## ilmenite SnCdO<sub>3</sub>
evGW@r²SCAN results
theoretical widest gap near the Fermi level: 2.690 eV
theoretical gap between filled and empty levels: 2.690 eV
experiment: band gap = 3.07 eV (ilmenite)

## Ni<sub>4</sub>Pt<sub>4</sub>Co (1 0 0) surface in I4/mmm, 15.8 Å thick film
PBEsol results
work function: 5.06 eV

## Sn<sub>2</sub>PbSe<sub>2</sub>Te in P3m1
PET-OMat-S (machine-learned potential) results
bulk modulus: 31 GPa

## AuAgFr<sub>2</sub>Cl<sub>6</sub> (1 0 0) surface in I4/mmm, 14.5 Å thick film
HISS results
electron affinity: 4.82 eV

## PdLa<sub>3</sub> (1 1 0) surface in Cmcm, 11.0 Å thick film
HSE12 results
work function: 2.62 eV

## Rh<sub>2</sub>CaGe<sub>2</sub> in P4/nmm
PET-OMat-S (machine-learned potential) results
lowest optical phonon at the zone centre (negative if imaginary): 60.32 cm⁻¹

## Co2PtNi4 in Imm2, (100) surface, 5.1 Å film
PBEsol results
magnetic moment: 1.02 μB per atom

## CdZnO2 in Cmc21, (010) surface, 12.6 Å film
PBEsol results
surface energy: 1.11 J/m²

## Au2Zn2In in P4/mbm, neutral In-on-Zn antisite, 30-atom cell
LDA results
density of states within about 0.4 eV of the Fermi level: 0.307 states/eV per atom

## HfZrMoRh in F-43m, neutral Zr vacancy, 32-atom cell, from the pure elements
r²SCAN+SOC results
formation energy: 4.94 eV

## CuY<sub>2</sub>Te, (010) slab, roughly 11 angstroms thick, using the ordered phase's crystallographic axes, outermost tellurium atoms replaced by selenium
PBEsol results
work function: 3.31 eV

## SnZnNi<sub>6</sub> in P-6m2, Zn<sub>Ni</sub><sup>0</sup> center (site 2 of 2), 24-atom cell, chemical potentials of the pure elements
r²SCAN+rVV10 results
remark: doubtful: it includes the strain energy of another functional's geometry
formation energy: -0.22 eV

## Zn<sub>2</sub>CuPd<sub>9</sub> in P4/mmm, Al<sub>Zn</sub> center, on 1 of 8 sublattice sites
optB88-vdW results
density of states within about 0.4 eV of the Fermi level: 0.835 states/eV per atom

## Pt<sub>2</sub>YSrP<sub>2</sub> in P-3m1
r2SCAN results
volume: 20.5 Å³ per atom

## FeLaSi<sub>2</sub> (1 0 0) surface in Cmcm, 10.3 Å thick film
PBEsol results
theoretical band gap: 0.00 eV

## Sc2RuCo in Fm-3m, (110) surface, 4.4 Å film
r2SCAN results
magnetic moment: 0.36 μB per atom